DFT results

PBEsol+DMFT at 600 K, paramagnetic run on SrLaTiO₄ (C2/m, no. 12) finished: m*/m_band (DMFT) = 2.5, Sommerfeld constant per formula unit calculated within DMFT = 26.8 mJ/(mol K²), largest equal-time local moment along one axis in DMFT = 1.35 Bohr magnetons, maximum persistent local magnetic moment along one axis in the paramagnetic state (DMFT) = 0.6 Bohr magnetons, DMFT gap in the paramagnetic phase = 0.0 eV